Calculated properties

Formula & Symmetry & System & Functional & Remark & Result \\
\hline
Br⁻ production by DEA to gas-phase TaBr5 with TaBr4 as the neutral fragment & - & - & B2GP-PLYP-D3(BJ)//ωB97X-D3(BJ) & not checked against measurements & reaction threshold energy from thermochemistry at 0 K -0.20 eV \\
gas-phase reaction CoCp(CO)(PH3) → CoCp(CO) + PH3 & - & - & r²SCAN-D4//PBE0-D3(BJ) & this method missed its lab check & bond dissociation enthalpy at 298 K 126.7 kJ/mol \\
HfCl4/diamond(111) with 1 ML of H atop the surface C atoms & - & molecularly adsorbed at 1.14 per nm² & r²SCAN+rVV10 & not checked against measurements & adsorption energy (negative if bound) -0.40 eV \\
cubic As1 Ga1 & F-43m & P on Ga's site at the As core of the 90° Shockley partial, Burgers vector 1/6⟨112⟩, line along ⟨110⟩, glide plane (111), core structure: glide set, with the double-period reconstruction, one defect per 16.0 Å of line & dielectric-dependent r²SCAN hybrid on r²SCAN geometries & the same calculation in r2SCAN missed its lab check in Si; the core shifts or is rebuilt, so it depends on the defects' spacing; includes the potential of a charged line, which depends on the cell & binding energy to the dislocation (positive = attractive) for a mid-gap Fermi level, charge state -1 at the core and +2 in the bulk 1.27 eV \\
cyclo[CH(O)CH2CHCHCHCH]* + O* → cyclo[CCH2CH(O)CHCHCH]* + OH* on Mo(110) & - & - & harmonic transition-state theory on optB88-vdW//rev-vdW-DF2 & the same calculation in rev-vdW-DF2 missed its lab check on barriers & log10 of the forward reaction rate per site in s⁻¹ at unit coverages and 200 °C -2.6; log10 of the forward reaction rate per site in s⁻¹ at unit coverages and 300 °C 0.2; log10 of the forward reaction rate per site in s⁻¹ at unit coverages and 400 °C 2.1; lg(k_rev/s⁻¹) at 300 °C, site-normalised, unit coverages 6.8 \\
aqueous conversion of [Ni(HO2)2(H2O)4] (octahedral, triplet, ligand bound by 2 O, protonated at O ×2) to [Ni(HO2)2(H2O)3] (square pyramidal, triplet, ligand bound by 2 O, protonated at O ×2) & - & balanced by liquid water; ligand, in any protonation state: peroxide & PBE0-D3(BJ)/SMD//B3LYP-D4 with no outer waters & not checked against measurements & standard Gibbs free energy change at 25 °C 3.9 kJ/mol \\
4H-SiC & - & Co substitutional on Si (Co_Si), 4H polytype, charge -1, spin 2, on the hexagonal site of Si, about Cs symmetry, nucleus: C with 3 Si at 1.84 to 1.85 Å and 1 Co at 2.00 Å, 2.0 Å from the atom with the most spin & r²SCAN on HSE06 geometries & the ground state is unsure; in a test radical the isotropic part was over 25% off the all-electron value & isotropic HFCC for ¹³C 11.8 MHz; dipolar ¹³C hyperfine coupling constant T (A∥ = a_iso + 2T) 3.81 MHz \\
a-In-Zn-O (cation ratio In:Zn = 1:3) & - & In atom (bonded to 5 O; to 6 O without the defect; 2.68 Å from the defect) at interstitial H (charge +1; as a hydroxyl; nearest metals Zn at 2.4 Å, Zn at 2.5 Å, Zn at 2.6 Å, In at 2.7 Å and Zn at 2.8 Å) & r²SCAN & not checked against measurements; a learned potential made the glass; includes a lasting rearrangement of the glass; without the cell's charged background, about 0.2 eV higher per unit of positive charge; with the core hole its sign may differ & initial-state contribution to the In 1s binding energy shift from the average over In atoms in the defect-free film 0.09 eV; In 1s binding energy shift without final-state effects, relative to the same atom in the absence of the defect 0.30 eV \\
clean monoclinic ZrO2(-111) surface & - & surface Zr atom (bonded to 6 O, and to C of the adsorbate; 1.4 Å below the adsorbate-free surface's top heavy atom) beside intact adsorbed Ru(EtCp)2, coverage 0.75 × 10¹⁴ cm⁻² & r²SCAN+rVV10 & - & d_min(Zr–O) 2.08 Å; max. Zr-O bond distance 2.17 Å; bond length between surface Zr and adsorbate C 2.80 Å \\
α-quartz SiO2 & P3221 & defect pair of a Sn substitutional on Si and H in an interstitial position (Sn_Si–H_i), charge 0, spin 1/2, about C1 symmetry, nucleus: O with 2 Si at 1.62 Å, 3.4 Å from the atom with the most spin & HSE & - & isotropic hyperfine parameter a for ¹⁷O -7.48 MHz; oxygen-17 anisotropic hyperfine constant b, defined by A∥ = a + 2b -1.31 MHz; nuclear quadrupole coupling constant of ¹⁷O -5.34 MHz; asymmetry parameter η 0.22; Voronoi spin population of the atom 0.019 electrons; s-orbital spin population in the atom's PAW sphere 0.001 electrons \\
the reaction 3 Ir(acac)3(g) + 5 SiH4(g) → Ir3Si5(s) + 9/2 CH3CHCH2(g) + 9 CH2CO(g) + 9/2 C2H4(g) + 9/2 CO2(g) + 10 H2(g) & - & acac: acetylacetonate & rev-vdW-DF2 & this method missed its lab check, putting depositions too far uphill & electronic contribution to the reaction energy 9.37 eV; reaction free energy at 200 °C with each gas at 1 bar -10.80 eV; reaction free energy at 300 °C with each gas at 1 bar -14.55 eV; reaction free energy at 400 °C with each gas at 1 bar -18.30 eV \\
Co(0001) bearing 1.2 terrace I per nm² & - & etch step *CoI + *I → CoI2(g) (the Co is an adatom, and takes I from the terrace), 0.84 nm² surface cell & rev-vdW-DF2//r²SCAN+rVV10 & not checked against measurements & reaction barrier 0.08 eV; backward barrier from the adsorbed product state 0.04 eV \\
reaction Ru(EtCp)2* → Ru(cyclo[C(CHCH3)CHCHCHCH])(EtCp)* + H* on Ru(0001) precovered with 5.0 H per nm² & - & surface cell area 1.59 nm² & optB88-vdW//rev-vdW-DF2 & the same calculation in rev-vdW-DF2 missed its lab check on clean surfaces' barriers; the search may have missed a lower arrangement of the layer; any barrier to entering the layer is left out & transition-state level on the energy profile, with the gas-phase reactant as zero -0.84 eV \\
isolated slab with 6 metal-atom layers built from bulk P42/nmc HfO2 in the (101) orientation & - & indexed on a 3.6 × 3.6 × 5.2 Å cell, bare, doped with 1 Ce for Hf per 45 Å² cell, dopants in the second cation layer & r²SCAN on r²SCAN+rVV10 geometries & not checked against measurements; the doped film is only metastable & solution energy (taking up fluorite CeO2 and giving off monoclinic HfO2) 0.357 eV per Ce; change in E_vac(dopant side) − E_vac(far side) due to doping 0.00 eV \\
amorphous phase of In-Ga-Zn-O with 1:1:2 cation stoichiometry & - & Zn atom (bonded to 4 O; 2.59 Å from the defect) at an O vacancy (charge 0; the missing O was bonded to 2 In and 2 Zn; nearest metals Zn at 1.7 Å, In at 1.8 Å, In at 2.5 Å, Zn at 2.6 Å and Zn at 3.5 Å) & r²SCAN & not checked against measurements; a learned potential made the glass; with the core hole its sign may differ & initial-state contribution to the Zn 1s binding energy shift from the average over Zn atoms in the defect-free film 0.14 eV; Zn 1s binding energy shift without final-state effects, relative to the same atom in the absence of the defect 0.12 eV \\
4-monolayer-thick WS2 film with AbA BcB CaC BcB stacking order & - & stacking listed bottom to top, anions in uppercase & LDA & not checked against measurements; the LDA lacks long-range dispersion & interlayer binding energy per interface 12.11 meV Å⁻² \\
wurtzite Al0.75Sc0.25N doped with Si (12.5% of cation sites), charge-compensated by cation vacancies (4.17% of cation sites) & - & fully relaxed Al28Sc12Si6N48 supercell, one special quasi-random structure & GGA-PBEsol & the same calculation in r2SCAN+rVV10 missed its lab check & electronic dielectric constant in the basal plane 5.28; ε∞ parallel to c 5.51 \\
monoclinic Ga2O3 & - & Mn substitutional on Ga (Mn_Ga), charge +1, spin 3/2, on the Ga site with 6 O at a mean 2.00 Å, about Cs symmetry, nucleus: Ga with 4 O at 1.82 to 1.89 Å, 3.31 Å from the atom with the most spin & DD-PBE0 on HSE06 geometries & the isotropic part lacks core polarization & gallium-69 contact hyperfine constant 6.91 MHz; Ga-69 dipolar hyperfine constant A_dip (A∥ = A_iso + 2A_dip) 0.87 MHz \\
T1-Mo5Si3 & - & - & RPBE & not checked against measurements & Sharvin conductance per unit area through the (001) plane 0.435 ×10¹⁵ S/m²; Sharvin conductance per unit area through the (100) plane 0.487 ×10¹⁵ S/m²; Sharvin conductance per unit area through the (110) plane 0.456 ×10¹⁵ S/m²; Sharvin conductance per unit area through the (101) plane 0.448 ×10¹⁵ S/m²; Sharvin conductance per unit area through the (111) plane 0.455 ×10¹⁵ S/m²; average Sharvin conductance per unit area over all plane orientations 0.466 ×10¹⁵ S/m² \\
amorphous phase of In-Ga-Zn-O with 1:1:4 cation stoichiometry & - & Ga atom (neighbours O at 1.83, 1.83 and 1.85 Å; H at 1.69 Å; nearest metal Zn at 2.91 Å; 1.69 Å from the defect) at an O vacancy holding two H (charge +2; as one H on metal and a hydroxyl; the missing O was bonded to 1 Ga and 2 Zn; nearest metals Ga at 1.8 Å, Zn at 1.9 Å, Zn at 2.9 Å, Ga at 3.3 Å and Zn at 3.4 Å) & HSE06 on r²SCAN geometries & such values missed their lab check; a learned potential made the glass & ⁷¹Ga quadrupole coupling C_Q (eQV_zz/h) 12.5 MHz; electric field gradient asymmetry parameter 0.40 \\
gas-phase dissociation SiMe(vinyl) → Si(vinyl) + CH3 & - & - & B2GP-PLYP-D3(BJ)//ωB97X-D3(BJ) & not checked against measurements & BDE(0 K) 3.11 eV \\
wurtzite GaN with Sc on 8.33% of the cation sites & - & (0001) film at -2% biaxial strain, one quasi-random Ga44Sc4N48 cell & r²SCAN+rVV10 & - & effective coordination number around Ga 4.0; mean bond length around Ga 1.930 Å; effective coordination number around Sc 4.0; mean bond length around Sc 2.044 Å; effective coordination number around N 4.0; mean bond length around N 1.936 Å \\
wurtzite GaN & P63mc & defect pair of a Mg substitutional on Ga and a Ga vacancy (Mg_Ga–V_Ga), in the lowest-energy configuration along its migration path & r²SCAN & the pair may not be bound; a rival form or path lies close; not checked against measurements & minimum principal component of the elastic dipole tensor, charge state -4, Fermi level at the valence band maximum (positive for expansion) 7.5 eV; middle of the three eigenvalues of the elastic dipole P, charge state q = -4, Fermi level pinned at the VBM, P > 0 for expansion 7.9 eV; largest principal value of the elastic dipole tensor in charge state -4 with the Fermi level at the VBM (positive for lattice expansion) 16.2 eV \\
amorphous In-Ga-Zn oxide (In:Ga:Zn = 4:2:3) & - & O atom (neighbours Zn at 1.99 Å (which has 4 O), Zn at 2.00 Å (4 O), In at 2.10 Å (4 O), In at 2.21 Å (4 O); 2.78 Å from the defect) at an O vacancy (charge +1; the missing O was bonded to 2 In and 1 Zn; nearest metals In at 2.0 Å, Zn at 2.1 Å, In at 2.2 Å, Ga at 3.5 Å and In at 3.5 Å) & r²SCAN & a learned potential made the glass; it may ionize in a larger cell; this form is never the stable one in HSE06 & s-orbital spin population in the atom's PAW sphere 0.015 electrons; l = 1 projected spin population in the atom's PAW augmentation sphere 0.082 electrons \\